compound; symmetry; system; theory; result
Co4HfZrSi4; Cmmm; +6.75% shear deformation between [001] and [100]; PET-OMat-S (machine-learned potential); "energy relative to the unstrained structure 15.16 meV/atom; shearing stress (τ) 5.325 GPa"
InGaAlSb3; Imm2; -0.5% [001] uniaxial strain; DFT-PBEsol; "energy relative to the unstrained structure 0.113 meV/atom; uniaxial normal stress (compression negative) -0.235 GPa"
HfTiC2; Pmmn; +0.75% (010) biaxial strain; SevenNet-l3i5 (machine-learned potential); "energy relative to the unstrained structure 2.268 meV/atom; mean in-plane stress σ_∥ (positive = tensile) 4.169 GPa"
HfZrNi2Al2; Amm2; +1% (001) biaxial strain; PET-OMat-S (machine-learned potential); "energy relative to the unstrained structure 2.215 meV/atom; mean in-plane stress σ_∥ (positive = tensile) 2.147 GPa"